Calculated properties

We ran r2SCAN with HSE06 band edges on a vanadium antisite on the bismuth site in tetragonal scheelite BiVO4 and found that its transition level above valence band (+2/+1) is 1.29 eV, its transition level below conduction band (+2/+1) is 2.00 eV, its transition level above valence band (+1/0) is 1.64 eV, its transition level below conduction band (+1/0) is 1.65 eV, its transition level above valence band (0/-1) is 2.24 eV and its transition level below conduction band (0/-1) is 1.05 eV.
When tungsten replacing tantalum (W_Ta) in orthorhombic CaBi2Ta2O9 is calculated with r2SCAN with HSE06 band edges, the transition level above valence band (+1/0) is 3.42 eV, the transition level below conduction band (+1/0) is 0.83 eV, the transition level above valence band (0/-1) is 4.00 eV and the transition level below conduction band (0/-1) is 0.26 eV.
We ran r2SCAN with HSE06 band edges on vanadium replacing yttrium in YBi(PO4)2 (I-4m2) (remark: further charges may be stable) and found that its transition level above valence band (-1/-4) is 5.54 eV and its transition level below conduction band (-1/-4) is 0.70 eV.
When the tungsten-oxygen pair (W_Hf–O_i) in monoclinic HfO2 (P21/c) is calculated with HSE06 hybrid DFT (remark: W_Hf–O_i(+2) is lower with its parts further apart), the transition level above valence band (+4/+2) is 0.61 eV and the transition level below conduction band (+4/+2) is 5.11 eV.
We ran r2SCAN with HSE06 band edges on Nb on Ti's site in Sm2Ti2O5S2 (I4/mmm) (remark: further charges may be stable; 4f levels left out) and found that its transition level above valence band (+1/0) is 1.97 eV and its transition level below conduction band (+1/0) is 0.01 eV.
When Fe on Hf's site in Hf7ZrO16 (P-1) (site 2i at 0.33 0.59 0.47) is calculated with r2SCAN with HSE06 band edges (remark: further charges may be stable), the transition level above valence band (+1/0) is 1.16 eV and the transition level above valence band (0/-1) is 1.28 eV.
When Bi vacancy in Zr2Pt2GaBi (I-42d) is calculated with HSE06 hybrid DFT, the transition level above valence band (+1/0) is 0.53 eV, the transition level below conduction band (+1/0) is 0.72 eV, the transition level above valence band (0/-1) is 0.69 eV, the transition level below conduction band (0/-1) is 0.56 eV, the transition level above valence band (-1/-2) is 0.86 eV and the transition level below conduction band (-1/-2) is 0.39 eV.
When tungsten replacing tantalum (W_Ta) in monoclinic LaTaO4 is calculated with r2SCAN with HSE06 band edges, the transition level above valence band (+1/0) is 3.97 eV, the transition level below conduction band (+1/0) is 1.06 eV, the transition level above valence band (0/-1) is 4.14 eV, the transition level below conduction band (0/-1) is 0.89 eV, the transition level above valence band (-1/-2) is 4.77 eV and the transition level below conduction band (-1/-2) is 0.26 eV.
When chromium replacing calcium (Cr_Ca) in Ba3Ca2Si2N6 (C2/c) is calculated with r2SCAN with HSE06 band edges (remark: further charges may be stable), the transition level above valence band (+3/+2) is 0.42 eV.
When fluorine replacing nitrogen (F_N) in non-crystalline Si–N–O (40 at.% Si, 40 at.% N and 20 at.% O) (mean value for the sites sampled) is calculated with r2SCAN meta-GGA (remark: the same calculation in HSE06 failed its lab check in oxides; a learned potential made the glass), the transition level above valence band (+2/+1) is 1.30 eV, the transition level above valence band (+1/0) is 0.83 eV and the transition level above valence band (+2/0) is 1.07 eV.
When Sm on Cu's site in Cu2MoSe4 (P-42m) is calculated with DD-RSH-CAM (remark: further charges may be stable; 4f levels left out), the transition level above valence band (+1/0) is 1.26 eV and the transition level below conduction band (+1/0) is 0.36 eV.
We ran DD-RSH-CAM on S vacancy in KBi2CuS4 (Cmc21) (site 4a at 0 0.43 0.01) (remark: further charges may be stable) and found that its transition level above valence band (+2/0) is 1.20 eV and its transition level below conduction band (+2/0) is 0.44 eV.
We ran HSE06 hybrid DFT on promethium replacing antimony (Pm_Sb) in ScSbSe3 (R3m) (remark: 4f levels left out) and found that its transition level above valence band (-2/-4) is 0.91 eV and its transition level below conduction band (-2/-4) is 0.32 eV.
We ran r2SCAN with HSE06 band edges on an oxygen self-interstitial (O_i) in Cd3(AsO4)2 (P21/c) and found that its transition level above valence band (+2/+1) is 0.44 eV, its transition level above valence band (0/-1) is 2.30 eV and its transition level below conduction band (0/-1) is 1.20 eV.
When a hydrogen vacancy (V_H) in C6H5Cu2N5 (P21/c) (4e site (0.15, 0.18, 0.44)) is calculated with r2SCAN+rVV10 with HSE06 band edges, the transition level above valence band (+1/-1) is 1.40 eV and the transition level below conduction band (+1/-1) is 1.61 eV.
When promethium replacing zinc (Pm_Zn) in ZnO is calculated with r2SCAN with HSE06 band edges (remark: further charges may be stable; 4f levels left out), the transition level above valence band (+1/0) is 2.49 eV.